DFT (r2SCAN) predicts that the substitutional-interstitial V-N pair (V on the Cu site) in cubic Cu (Fm-3m, No. 225) (1.76 Å pair in a 108-site cell, 4 host atoms common to both first shells, N–Cu coordination number 5) has a minimum N-Cu distance of 1.95 Å.

r2SCAN+rVV10//rev-vdW-DF2 gives C2H4(ads) → 2 CH2(ads) on NiAl(100) with Al termination (remark: not checked against measurements) a reaction energy at infinite separation of the adsorbed species of -0.43 eV.

r2SCAN+rVV10 predicts that iPrOH adsorbed on bare Pt(111) (coverage 0.94 per nm², intact) has a d_min(O_ads-Pt_surf) of 2.26 Å, a largest change in C-O bond length on adsorption of 0.034 Å and a largest change in O-H bond length on adsorption of 0.010 Å.

DFT-PBEsol gives a CuInP2S6-type monolayer of CuSbP2Se6 (in a form with the mobile ion in the middle plane, moved towards the other metal, on the polar form's lattice) (remark: not checked against measurements) a total-energy difference E_tot − E_tot(polar) of -23.3 meV per 10-atom cell.

DFT (r2SCAN) predicts that Mg on Si's site next to P on Si's site in 4H-SiC (P63mc) (4H polytype, charge 0, C1 symmetry) has a length of the shortest P–C bond at the defect center of 1.739 Å and a total spin moment m_spin of 1 μB.

r2SCAN+rVV10 gives CO at the mono-F-terminated Si(111) surface, one F per topmost Si (coverage 0.87 × 10¹⁴ cm⁻², molecular state) (remark: an idealized termination) a deformation energy of the surface of 0.00 eV, an E_def(adsorbate) of 0.00 eV, a ΔE_int of the deformed adsorbate and slab of -0.09 eV, a non-local dispersion part of the adsorption energy of -0.06 eV, a ΔZPVE upon adsorption of 0.01 eV and a highest harmonic vibrational frequency of the adsorbate of 2192 1/cm.

PBEsol ΔSCF on r2SCAN+rVV10 geometries gives a Sb atom (in C4H12N2Sb; bonded to 2 N, and to N of the surface) of the adsorbed product of the step N-H* + Sb(NMe2)3 → N-Sb(NMe2)2* + HNMe2 on (0001) surface of β-Si3N4 with NH2 and NH coverages of 6.0 and 6.0 nm⁻² (θ = 0.67 nm⁻²) (remark: not checked against measurements; the product may have lower forms; less sure, as electrons probably drifted into a level that the hole pulls down) a core-level Sb 3d5/2 binding-energy shift (relative to Sb bonded to 3 N in gaseous Sb(NMe2)3) of -1.16 eV.

HSE06 on r2SCAN geometries predicts that an O atom (of a hydroxyl; neighbours Zn at 2.04 Å (which has 4 O), Zn at 2.05 Å (4 O), In at 2.21 Å (6 O); H at 1.005 Å; 1.01 Å from the defect) at interstitial H (charge +1; as a hydroxyl; nearest metals Zn at 2.3 Å, Zn at 2.4 Å, In at 2.7 Å, Zn at 2.9 Å and Zn at 3.2 Å) in amorphous In-Zn mixed oxide with a molar In-to-Zn ratio of 1:3 (remark: such values missed their lab check; a learned potential made the glass; includes a lasting rearrangement of the glass) has a ¹⁷O NMR quadrupolar coupling parameter C_Q of -3.85 MHz and an electric-field-gradient (EFG) asymmetry η of 0.53.

DD-r2SCAN predicts that In on C's site in C (Fd-3m) (net spin 2 μB at charge +1 and 1 μB at charge 0) (remark: such values missed their lab check) has a vertical emission energy for radiative capture of an electron by the defect in charge state +1 of 4.51 eV, a vertical photoionization energy for electron emission from charge state 0 of 4.90 eV, a vertical emission energy for radiative capture of a hole by the defect in charge state 0 of 0.69 eV and a vertical excitation energy from the VBM to the defect level, initial charge state +1 of 1.07 eV.

LAK on r2SCAN geometries gives a Ga atom (bonded to 4 O; 3.99 Å from the defect) at an O vacancy holding two H (charge +2; as one H on metal and a hydroxyl; the missing O was bonded to 2 Ga and 1 Zn; nearest metals Ga at 1.9 Å, Ga at 1.9 Å, Ga at 2.9 Å, Zn at 3.0 Å and Zn at 3.3 Å) in amorphous Ga-Zn mixed oxide with a molar Ga-to-Zn ratio of 1:2 (remark: such values missed their lab check; a learned potential made the glass) a nuclear quadrupole coupling constant C_Q of ⁷¹Ga of -16.2 MHz.

LAK on r2SCAN geometries predicts that a Ga atom (bonded to 4 O; 3.68 Å from the defect) at an O vacancy (charge +2; the missing O was bonded to 1 In, 1 Ga and 2 Zn; nearest metals Zn at 2.2 Å, Ga at 2.3 Å, Zn at 2.4 Å, In at 2.6 Å and Zn at 3.4 Å) in amorphous In-Ga-Zn oxide (In:Ga:Zn = 2:1:3) (remark: such values missed their lab check; a learned potential made the glass) has a nuclear quadrupole coupling constant C_Q of ⁷¹Ga of 19.6 MHz.

rev-vdW-DF2 on r2SCAN+rVV10 geometries gives the reaction Si-O + HCl → Si-Cl + H-O of one molecule with one Si-O bond in amorphous SiOCN with 11 at.% H (Si40O40N18C10H14 model) (one representative site, d(Si–O) = 1.6 Å, ∠Si–O–Si = 142°, attacked Si bound to 4 O, leaving O to 2 Si) (remark: barely checked against measurements; the glass is a bond-switching model; probably about 0.2 eV too low, to judge by coupled cluster on molecules; the attacked bond doesn't fully break) a transition-state energy relative to the gas-phase molecule and pristine glass of 1.54 eV and an activation energy E_a from the lowest-energy pre-reaction state at the bond of 1.68 eV.

B2GP-PLYP-D3(BJ)//ωB97X-D3(BJ) predicts that the gas-phase dissociative ionization e⁻ + P(OH)(OiPr)2 → P(OH)(OiPr)⁺ + OiPr + 2 e⁻ (remark: not checked against measurements) has a thermochemical onset at 0 K of 10.47 eV.

r2SCAN+rVV10 on r2SCAN geometries predicts that the recoil ejection of GaF from the surface of initially bare amorphous InGaZnO4 surface with O replaced by 2 F (0.9 per nm²) (kick along the outward normal to the group GaF as a whole with ligands that it shared with its neighbours, which has 3 Ga-O, 1 Ga-F and 1 F-In bonds to the surface and whose Ga lies 1.48 Å below the highest atom, 1.16 nm² cell at 0 K) (remark: not checked against measurements; a learned potential made the glass) has an energy required to fully detach neutral GaF without re-optimisation of either fragment of 9.33 eV.

r2SCAN on r2SCAN+rVV10 geometries predicts that a surface Al atom (bonded to 4 O, and to N of the adsorbate; 1.2 Å below the adsorbate-free surface's top heavy atom) beside intact adsorbed pyridine on bare a-Al2O3 surface (θ = 0.90 nm⁻²) (remark: one small patch, and a learned potential made the glass; a bond of the surface opens) has a ground-state Bader charge of Al of 2.48 e and a q_Bader(Al) with the core hole (hole charge included) of 2.93 e.

r2SCAN on r2SCAN+rVV10 geometries predicts that a surface Mo atom (bonded to O and 10 Mo, and to Cl of the adsorbate; 1.1 Å below the adsorbate-free surface's top heavy atom; one of 3 alike) beside intact adsorbed WCl5 on Mo(110), with half a layer of O in threefold hollows (2×1) (coverage 0.89 per nm²) (remark: partly dissociated, with a bond stretched by over 18%; at best metastable, as a reacted form is lower) has a ground-state Bader charge of Mo of 0.47 e and a highest minus lowest initial-state Mo 3d5/2 core-level shift (CLS) among like atoms of 0.10 eV.

ωB97M-V without VV10//ωB97X-D3(BJ) predicts that gaseous AsMe2(OSiMe3) (name: dimethyl(trimethylsiloxy)arsine) has an electric dipole moment of 0.74 D.

r2SCAN with HSE06 band edges predicts that an Ir substitutional on Zn in orthorhombic ordered Mg0.5Zn0.5O (Pmc21, No. 26) (ordered alloy, under the most favorable growth conditions for the defect, Δμ_Ir = 0 eV and Δμ_Zn = -1.86 eV relative to the elemental phases) (remark: the host itself is unstable; the chemical potentials are unsure; not checked against measurements) has a formation energy at the VBM for charge state +2 of -0.71 eV, a formation energy at the VBM for charge state +1 of 1.04 eV, a formation energy at the VBM for charge state 0 of 3.84 eV, a formation energy at the VBM for charge state -1 of 7.46 eV and a formation energy ΔE_f with the Fermi level at the center of the bandgap of 2.97 eV.

harmonic transition-state theory on RPBE//rev-vdW-DF2 predicts that CH3OH* dissociation to CH3O* + H* on Cl/Ru(0001) with 5.9 Cl atoms/nm² (surface cell area 1.02 nm²) has a log10 of the forward rate coefficient in s⁻¹ at 200 °C of 4.1, a log10 of the forward rate coefficient in s⁻¹ at 300 °C of 5.7, a log10 of the forward rate coefficient in s⁻¹ at 400 °C of 6.9 and a log10 of the reverse reaction rate per site in s⁻¹ at unit coverages and 300 °C of 7.4.

ωB97M-V/SMD//B3LYP-D4 predicts that the aqueous cleavage of the Si-O bond of Si(CH3)(OH)2-OSiH3 (a cluster model of a low-k organosilicate) by acid hydrolysis with H3O⁺ (1 further explicit water, etchant at 1 mol/L, associative path) (remark: this method missed its lab check; with so few waters the barrier may be far off) has an overall free-energy barrier ΔG‡ (25 °C, largest climb from the reactants or any earlier minimum) of 77.6 kJ mol⁻¹, a decadic logarithm of the Eyring–Polanyi rate per bond in s⁻¹ at 25 °C with etchant at 1 mol dm⁻³ of -0.8 and a log10 k_Eyring (second order, per bond, k in L mol⁻¹ s⁻¹, dilute limit, 25 °C) of -0.8.

DD-PBE0 on HSE06 geometries predicts that a P substitutional on Si adjacent to a N substitutional on O in tetragonal ZrSiO4 (I41/amd, No. 141) (charge +1, spin 1/2, about Cs symmetry, nucleus: O with 1 P at 1.54 Å and 2 Zr at 2.20 to 2.42 Å, 2.43 Å from the atom with the most spin) has a ¹⁷O A_iso of 0.19 MHz, a uniaxial hyperfine constant b of the oxygen-17 nucleus (A∥ = a + 2b) of -3.52 MHz, a C_Q(¹⁷O) of -5.28 MHz and a Voronoi spin population of the atom of 0.018 electrons.

DFT (r2SCAN) gives vacancy-mediated In diffusion in cubic AlSc (Pm-3m, No. 221) (initial configuration In on Sc site plus V(Sc), ground-state pair has In shifted to the Al site) an indium Bader net charge in the minimum-energy state of -1.16 e, a local magnetic moment on In in the most stable configuration of 0 μB, a relaxation volume in the lowest-energy state of -10.5 Å³, a shortest In–Al interatomic distance in the most stable configuration of 2.90 Å and a shortest In–Sc interatomic distance in the most stable configuration of 2.92 Å.

HSE06 ΔSCF predicts that a Zn atom (bonded to 4 O at 1.89 to 1.98 Å; 3.9 Å from the defect's centre; 0.3 Å into the amorphous In3GaZn2O8 from the interface) at interstitial O (charge 0; 0.4 Å into the amorphous In3GaZn2O8 from the interface) in a stack of amorphous In3GaZn2O8 capped with amorphous HfO2 (remark: atoms' shifts narrowly missed their lab check; one small model of the interface) has a Zn 2p CLS vs. the same atom with the defect absent of -0.07 eV.

RPBE + harmonic transition-state theory on rescaled r2SCAN geometries and vibrations predicts that O_i diffusion in hexagonal Ti3SiC2 (P63/mmc, No. 194) (O on the C site with that C atom displaced, fastest direction, in the (001) plane, 1 bar O2, dilute limit, no compound formation) (remark: not checked against measurements; the lowest interstitial has a host atom off its site, which may take a high barrier to reach; reaching this path from the most stable site may cost more; beyond the dilute limit, so only a formal value) has a base-10 logarithm of the permeability in atoms per meter per second at 100 °C of 31.4, a base-10 logarithm of the permeability in atoms per meter per second at 400 °C of 25.4 and a base-10 logarithm of the permeability in atoms per meter per second at 800 °C of 22.6.

binary-encounter-Bethe (BEB) theory on G0W0 levels//ωB97X-D3(BJ) gives gaseous Ga(tBu)3 (name: tris(tert-butyl)gallium) (remark: not checked against measurements) a rate coefficient for ionization by electron impact (Maxwell–Boltzmann distribution, k_BT_e = 2 eV) of 1.1e-15 m³/s, a rate coefficient for ionization by electron impact (Maxwell–Boltzmann distribution, k_BT_e = 3 eV) of 8.3e-15 m³/s, a rate coefficient for ionization by electron impact (Maxwell–Boltzmann distribution, k_BT_e = 5 eV) of 5.3e-14 m³/s and a rate coefficient for ionization by electron impact (Maxwell–Boltzmann distribution, k_BT_e = 10 eV) of 2.8e-13 m³/s.

ωB97X-D3(BJ) gives the transition state of the gas-phase protolysis WO2Cl2 + HN(CH3)2 → WO2(N(CH3)2)Cl + HCl (singlet path) an absolute value of the imaginary frequency of 373 1/cm and a sum of Hirshfeld charges on the atoms of the first reactant of -0.20 e.

r2SCAN+rVV10 predicts that the reaction Hf(CH3COO)2* + 2 F* → Hf vacancy + HfF2(CH3COO)2(g) at a top Hf atom (originally bonded to 6 F; already out on the surface, 6.3 Å from its lattice site) on fluorine-terminated m-HfO2(-111) with a F surface density of 18.3 nm⁻² (1.31 nm² supercell with the surface rebuilt) (remark: not checked against measurements; the surface has many rebuilt forms, and lower ones may exist; the surface is metastable, as it has a lower form) has an energy change on desorption of the etch product of 3.82 eV.

DFT (r2SCAN) gives an In atom (bonded to 5 O; 3.11 Å from the defect) at an O vacancy (charge 0; the missing O was bonded to 3 In; nearest metals In at 1.7 Å, In at 2.1 Å, In at 2.5 Å, In at 3.1 Å and In at 3.1 Å) in amorphous In-Ga-Zn oxide (In:Ga:Zn = 4:1:1) (remark: such values missed their lab check, which had only other elements; a learned potential made the glass; it may ionize in a larger cell) a ¹¹⁵In quadrupolar coupling constant C_Q of 301 MHz and an electric-field-gradient (EFG) asymmetry η of 0.60.

optB88-vdW//rev-vdW-DF2 gives the elementary step RuF5* → RuF4* + F* on the Al termination of RuAl(100) at 22.3 nm⁻² Ru precoverage (surface cell area 1.07 nm²) (remark: the same calculation in rev-vdW-DF2 missed its lab check on clean surfaces' barriers; the layer rearranges into a lower form than its reference; an adsorbed state may be short-lived; it may split as it lands; the layer has a lower arrangement that the search missed; counts from the reactant's rearranged layer; the layer is metastable; further bonds break past the saddle) an activation energy (E_a) relative to the adsorbed reactant state of 0.83 eV.

HSE06 ΔSCF predicts that an O atom (bonded to 1 Ga at 1.98 Å and 3 Hf at 2.19 to 2.35 Å; 2.2 Å from the defect's centre; 1.4 Å into the amorphous HfO2 from the interface) at an O vacancy (charge +2; 2.0 Å into the amorphous HfO2 from the interface) in a stack of amorphous HfO2 on amorphous InGa3Zn2O8 (remark: atoms' shifts narrowly missed their lab check; one small model of the interface) has an O 1s CLS vs. the same atom with the defect absent of 0.35 eV.

PBEsol on HSE06 geometries predicts that Sr on Hf's site next to Y on Hf's site in HfO2 (Pca21) (charge 0, spin 1/2, about C1 symmetry, nucleus: Hf with 7 O at 2.06 to 2.27 Å, 2.1 Å from the atom with the most spin) (remark: a lower, rearranged state exists; the electron may be partly the host's own; the isotropic part lacks core polarization) has an A_iso(¹⁷⁷Hf) of -15.1 MHz and a ¹⁷⁷Hf anisotropic hyperfine parameter b (A∥ = a + 2b) of -0.44 MHz.

r2SCAN ΔSCF on HSE06 geometries gives an Al atom (bonded to 1 H at 1.65 Å and 3 O at 1.71 to 1.74 Å; bonded to the added H; 2.3 Å into the amorphous Al2O3 from the interface) at an O vacancy with added 2 H (charge +2; 3.0 Å into the amorphous Al2O3 from the interface) in a stack of amorphous SiO2 capped with amorphous Al2O3 (remark: atoms' shifts narrowly missed their lab check; one small model of the interface; the frozen core made Al's shifts 12% off in test molecules) a ΔBE(Al 2p) vs. the interior mean of defect-free amorphous Al2O3 of 0.47 eV.